Computed values

wurtzite AlN (P63mc), Ca-Zn pair (Ca_{Al}–Zn_{Al}), charge +1, spin 3/2, about Cs symmetry, nucleus: Al with 4 N at 1.85 to 1.95 Å, 1.95 Å from the atom with the most spin, mean of 2 alike
functional: DFT-HSE06
remark: a state with opposed spins is lower; the ground state is unsure; the isotropic part lacks core polarization
²⁷Al principal hyperfine constant Aii (smallest in magnitude): -6.66 MHz
principal ²⁷Al hyperfine coupling of second-largest magnitude: -7.56 MHz
²⁷Al principal hyperfine constant Aii (largest in magnitude): -7.56 MHz

interstitial H in the Al2O3/Si(001) interface region, 0.2 Å into the amorphous Al2O3 from interface 1, the upper (001) face of Si against Al2O3, bonded to 1 O at charge +1, bonded to 1 Si at charge -1
functional: DFT-r2SCAN
remark: one site in one model; a metastable level in HSE06; its rebonding leaves an atom further out short of a bond; the same calculation in HSE06 missed its lab check
trap energy ET − EV for the 0/-1 transition, referenced to the Si valence band: 0.29 eV

reaction Ti(cyclo[CCHCHCHCH])Cl3* → TiCl3* + cyclo[CCHCHCHCH]* on Si/Ti-terminated C54-TiSi2(131) (axes a < b < c)
functional: harmonic transition-state theory on rev-vdW-DF2
remark: this method missed its lab check on barriers; the saddle has no imaginary mode on a rigid slab; close to its periodic image, so may depend on the cell's size; the barrier may be too low, as DFT didn't follow the whole path; the saddle is mainly another motion than the bond's breaking
log10 of the reverse rate constant in s⁻¹ at 300 °C, per site at unit coverages: -9.7

N on Ge's site near the interface of GeO2 on Ge(001), 4.0 Å into the Ge from interface 1
functional: TASK
remark: one site in one model; one charge is only metastable; the same calculation in HSE06 missed its lab check
trap energy ET − EV for the +1/0 transition, referenced to the Ge valence band: -0.61 eV
trap energy ET − EV for the 0/-1 transition, referenced to the Ge valence band: -0.06 eV

gaseous methylhydrazine (MeNHNH2), C atom (bonded to 3 H and N), free molecule
functional: CCSD(T) with a fixed core hole on r2SCAN+rVV10 geometries
EB(C 1s) − EB(C 1s of C bonded to 4 H in gas-phase CH4): 0.77 eV

aqueous cleavage of the Si-O bond of Si(CH=CH2)(CH3)2-OSiH3 (a cluster model of a silylated oxide or low-k film) by H3PO4, extra explicit H2O: 3, etchant: 1 mol/L, pathway: direct, no adduct
functional: PBE0-D3(BJ)/SMD//B3LYP-D4
remark: this method missed its lab check; the change with temperature is unreliable
decadic logarithm of the Eyring–Polanyi rate per bond in s⁻¹ at 80 °C with etchant at 1 mol dm⁻³: -3.1
decadic logarithm of the Eyring–Polanyi rate per bond in s⁻¹ at 160 °C with etchant at 1 mol dm⁻³: -1.9

amorphous oxide with a metal composition of In:Ga:Zn = 2:1:3, Zn atom (neighbours O at 1.98, 2.02, 2.05 and 2.36 Å; H at 1.72 Å; nearest metal Zn at 2.93 Å; 1.72 Å from the defect) at two interstitial H from a split H2 (charge 0; as one H on metal and a hydroxyl; the metals nearest to either H are Zn at 1.7 Å, Zn at 1.8 Å, Zn at 2.2 Å, In at 2.6 Å and In at 2.8 Å)
functional: DFT-r2SCAN
remark: not checked against measurements; a learned potential made the glass; with the core hole its sign may differ
initial-state contribution to the Zn 1s binding energy shift from the average over Zn atoms in the defect-free film: 0.28 eV
Zn 1s BE shift (initial state only, same atom, defective minus pristine): 0.03 eV

monoclinic HfO2, W-vacancy pair (W_{Hf}–V_{Hf}), charge -1, spin 1/2, about C1 symmetry, nucleus: Hf with 7 O at 2.05 to 2.26 Å, 3.63 Å from the atom with the most spin
functional: r2SCAN on HSE06 geometries
remark: this charge is never the stable one; the isotropic part lacks core polarization
¹⁷⁷Hf Fermi contact hyperfine interaction: -2.14 MHz
¹⁷⁷Hf anisotropic hyperfine parameter b (A∥ = a + 2b): 0.08 MHz